Task: estimate the PBEsol result for orthorhombic EuZnGe (europium zinc germanide) (Immm).
Answer: formation energy from the elements -0.59 eV atom⁻¹

Task: estimate the LDA result for orthorhombic PtSi (platinum silicide) (Pnma) (same cell size and shape as TiSi).
Answer: electronic density of states near the Fermi level (within about 0.4 eV) 0.481 states/eV per atom

Task: estimate the r²SCAN result for PbSnSTe (Pmm2) (+1% biaxial strain in the (001) plane).
Answer: strain energy 1.527 meV per atom and average in-plane normal stress (+ tensile, − compressive) 0.800 GPa

Q: What does HSE06@PBE give for cubic Na2O (sodium oxide) (Pn-3m)?
A: The calculated VBM–CBM gap is 2.04 eV.

Q: What does r²SCAN give for alpha-Zr (P63/mmc) (+1% uniaxial strain along [0001]) (remark: without LO-TO splitting)?
A: The maximum zone-center phonon frequency (no LO-TO splitting) is 136 cm-1.

Task: estimate the PBE result for rhombohedral ordered AgTa0.5Nb0.5O3 (R3) (remark: doubtful: it includes the strain energy of another functional's geometry).
Answer: formation energy from the elements -1.90 eV atom⁻¹

Q: What does HSE06@PBE give for tetragonal PbZnTe2 (lead zinc telluride) (P-4m2)?
A: The calculated minimum direct energy gap is 1.732 eV.

Q: What does PBE+U give for monoclinic LiCu2CoF7 (lithium copper cobalt fluoride) (C2/c)?
A: The atomic volume is 12.2 Å³ per atom.

Q: What does r2SCAN+rVV10 give for Hf3Sn3N8 (R-3m)?
A: The calculated VBM–CBM gap is 0.64 eV.

Q: What does r²SCAN give for cubic In2O (indium oxide) (Pn-3m)?
A: The atomic volume is 21.2 Å³ per atom.

Q: What does HSE06 give for rhombohedral BiScO3 (bismuth scandium oxide) (R3c) (same cell size and shape as BiFeO3)?
A: The calculated VBM–CBM gap is 4.13 eV.

Task: estimate the PBE+D3(BJ) result for orthorhombic CuBiSCl2 (Cmcm) (remark: doubtful).
Answer: directional harmonic mean hole mass ⟨1/m_h*⟩⁻¹ 1.138 m0

Task: estimate the B3PW91 result for trigonal ordered AlP0.5As0.5 (P3m1).
Answer: calculated minimum direct energy gap 3.001 eV

Task: estimate the LDA result for InGaS2 (P-6m2).
Answer: bulk elastic modulus 36 GPa

Q: What does PET-MAD-S 1.6 (machine-learned potential) give for Sn5Ge3Si2 (Cm)?
A: The atomic volume is 28.1 Å³ per atom.

Task: estimate the PBEsol result for monoclinic Ta6O (tantalum oxide) (C2/m) (-2% (001) biaxial strain).
Answer: atomic volume 15.7 Å³ per atom